Calculated properties

Pt(CH3)3Cp adsorbed on Si-terminated PtSi(011) (axes b < a < c) precovered with 3.8 CH3 per nm², 1.58 nm² cell by rev-vdW-DF2 -> nearest-neighbour Pt_ads–Si_surf distance 2.42 Å, nearest-neighbour C_ads–Si_surf distance 1.95 Å, d_max(Pt-C) within the adsorbate 2.48 Å, longest C–C bond in the adsorbed species 1.50 Å